{"formula": "BAlAsSb", "sg": "R3m", "xc": "DFT-PBEsol", "cell volume per atom [A^3/atom]": 20.6}